Computed values

Compound	Space group	System	Method	Remark	Result	experiment
α-titanium	-	-	r2SCAN	-	average DOS within approximately ±0.2 eV of the Fermi level 0.864 states/eV per atom; average v_F 3.259 10⁵ m/s	-
Au2Ag	P-3m1	(0001) surface, 21.1 Å film	r2SCAN	-	electron work function 4.99 eV	-
(11-20)-oriented Sn3CGe2 surface	P3m1	6.1 Å film	PBEsol	-	electron work function 4.46 eV	-
(100)-oriented W2VTiN2 surface	Imm2	4.2 Å film	r2SCAN+rVV10	-	average DOS within approximately ±0.2 eV of the Fermi level 0.731 states/eV per atom	-
(001)-oriented orthorhombic cobalt ditelluride surface	-	9.8 Å film	PBEsol	-	average DOS within approximately ±0.2 eV of the Fermi level 0.643 states/eV per atom; highest spin magnetic moment among all atomic sites 0.007 μB	-
GeSSe	P3m1	nanosheet, 3 layers	PBE+D3(BJ)	-	cleavage energy 0.39 J m⁻²	-
HfSeTe	P3m1	nanosheet, 1 layer	PBE+D3(BJ)	-	cleavage energy 0.45 J m⁻²	-
AlZrHf2	Pmm2	Ti_Al center, 25% Ti	r2SCAN	-	average DOS within approximately ±0.4 eV of the Fermi level 0.859 states/eV per atom	-
(11-20)-oriented RbCsClI surface	R3m	7.7 Å film	PBEsol	doubtful: it includes the strain energy of another functional's geometry	surface energy 0.17 J m⁻²	-
BiSbSe3	R3m	nanosheet, 1 layer	PBEsol+D3	-	formation energy -0.25 eV per atom	-
PtTaS3Se	P3m1	Cl_S center (site 2 of 3), 1 in 12	rev-vdW-DF2	-	average DOS within approximately ±0.4 eV of the Fermi level 0.411 states/eV per atom	-
Zn2Mg3O5	R-3m	N_O center (site 1 of 3), 1 in 20	PBE	-	unit-cell parameter a 3.034 angstrom; lattice constant c 37.14 angstrom; average bond length at the dopant site (6 nearest neighbors) 2.141 angstrom; ΔV/V (per-atom volumes) 0.355 %	-
Zr2Rb2KCsF12	P3m1	-	LDA	doubtful: it includes the strain energy of another functional's geometry	formation energy -3.59 eV per atom	-
Cr3Si	Pm-3n	neutral Cr-on-Si antisite, 32-atom cell	r2SCAN	-	mean radial displacement of the defect's first coordination shell (positive outward) -0.003 angstrom; maximum host-atom displacement 0.017 angstrom	-
HfZrN2	P-6m2	(11-20) surface, 7.9 Å film	PBE	-	average DOS within approximately ±0.2 eV of the Fermi level 0.541 states/eV per atom	-
GeSb2Te4 (GST124)	R-3m	V_Sb (q = 0) center, 28-atom cell	r2SCAN	-	mean radial displacement of the defect's first coordination shell (positive outward) -0.151 angstrom; maximum host-atom displacement 0.270 angstrom	-
Ge6Si	C2/m	(100) surface, 16.3 Å film, hydrogen-capped	PBE	-	conduction band minimum below the vacuum level 3.89 eV	-
Zr2CN	P4/mmm	O_N center, 1 in 8	PBE	-	substitution energy -1.75 eV	-
(010)-oriented TiZrSi4 surface	Amm2	7.2 Å film	PBEsol	-	average nearest-neighbor distance ⟨d_NN⟩ 2.493 angstrom; height difference between the highest and lowest nuclei in the film 5.936 angstrom; smallest interatomic separation 2.380 angstrom	-
SiC (silicon carbide)	R3m	C_Si (q = 0) center, under -1% of biaxial strain in the (111) plane, 54-atom cell	GFN1-xTB (tight binding)	-	calculated maximum bandgap in the neighbourhood of the Fermi energy 1.738 eV; calculated HOMO-LUMO energy gap ΔE_HL 1.738 eV	undoped SiC (hexagonal, c = 1.5117 nm, P63mc): band gap 2.86 eV (300 K)
(001)-oriented scheelite-type sodium perrhenate surface	-	11.5 Å film	PBEsol	-	surface energy 0.19 J m⁻²	-
(110)-oriented AuLi3 surface	Fm-3m	6.6 Å film	MACE-MPA-0 (machine-learned potential)	-	surface energy 0.57 J m⁻²	-
Al6PSb5	Pm	-	r2SCAN	-	formation energy -0.30 eV per atom	-
(11-20)-oriented BiZnHgBr surface	P3m1	9.4 Å film	PBEsol	-	IP 4.67 eV	-
trigonal Te	P3221	Bi substituting for Te, 1 in 27	PBE+D4	doubtful: it includes the strain energy of another functional's geometry	substitution energy -0.21 eV	-
Ru2B3	P6_3/mmc	-	PBEsol	-	formation energy -0.36 eV per atom	-
(100)-oriented Al3P2As surface	Imm2	3.9 Å film	PBE+D3(BJ)	-	conduction band minimum below the vacuum level 3.91 eV	-
AlGaInN3	Imm2	V_In (q = 0) center, 30-atom cell	PBEsol	-	total spin magnetic moment of the cell 3 μB; highest spin magnetic moment among all atomic sites 0.462 μB	-
PbCdSSe	R3m	S_Pb (q = 0) center, 28-atom cell	PBEsol	-	mean radial displacement of the defect's first coordination shell (positive outward) -0.038 angstrom; maximum host-atom displacement 0.463 angstrom	-
(001)-oriented α-zinc diphosphide surface	-	4.6 Å film	PBEsol	-	IP 5.05 eV	-
Sn2S2SeTe	P3m1	I_Te center, under +1% of biaxial strain in the (0001) plane (on the ordered crystal's own axes), 1 in 4	LDA	-	average DOS within approximately ±0.4 eV of the Fermi level 0.252 states/eV per atom	-
AlInScAs3	P3m1	C_As center (next to 3 In and 3 Sc), 8.33% C	LDA	-	average DOS within approximately ±0.4 eV of the Fermi level 0.271 states/eV per atom	-